First-principles data

HSE06 run on BaSrSn2Te4 (P2/m) finished: calculated E_g (direct) = 1.689 eV, hole effective mass m_h* harmonically averaged over directions = 0.337 mₑ